First-principles data

According to DFT-r2SCAN, tetragonal IrAuIn4 (P4/mmm, No. 123) has an interband part of Im ε(ω) at a photon energy of 0.5 eV of 62, an interband part of Im ε(ω) at a photon energy of 0.75 eV of 34, an interband part of Im ε(ω) at a photon energy of 1 eV of 26, an interband part of Im ε(ω) at a photon energy of 1.25 eV of 17, an interband part of Im ε(ω) at a photon energy of 1.5 eV of 12 and an interband part of Im ε(ω) at a photon energy of 2 eV of 7.9.
According to DFT-r2SCAN, orthorhombic Hf3AuN (Cmcm, No. 63) has an interband part of Im ε(ω) at a photon energy of 3 eV of 10 and an interband part of Im ε(ω) at a photon energy of 5 eV of 7.0.
At the DFT-r2SCAN level, orthorhombic Ti2Zn5Ge (Pbam, No. 55) shows an interband part of Im ε(ω) at a photon energy of 0.5 eV of 46, an interband part of Im ε(ω) at a photon energy of 0.75 eV of 32, an interband part of Im ε(ω) at a photon energy of 1 eV of 27, an interband part of Im ε(ω) at a photon energy of 1.25 eV of 19, an interband part of Im ε(ω) at a photon energy of 1.5 eV of 18 and an interband part of Im ε(ω) at a photon energy of 2 eV of 19.
At the DFT-r2SCAN level, orthorhombic CaZn5 (Pnma, No. 62) shows an interband part of Im ε(ω) at a photon energy of 3 eV of 16 and an interband part of Im ε(ω) at a photon energy of 5 eV of 4.4.